Simulation summary

Rh3SnBi intermetallic (No. 62), (001) surface by DFT (r2SCAN) → r2SCAN molecular adsorption energy of CO2 -0.18 eV
Pt2ZnAl (P21), (100) surface by DFT (r2SCAN) → r2SCAN molecular adsorption energy of CO2 -0.16 eV
Cs4Bi2S (cesium bismuth sulfide) (No. 12), (20-1) surface by DFT (r2SCAN) → r2SCAN molecular adsorption energy of CO2 -0.73 eV
Zr3As3Te (No. 217), (100) surface by DFT (r2SCAN) → r2SCAN molecular adsorption energy of CO2 -0.32 eV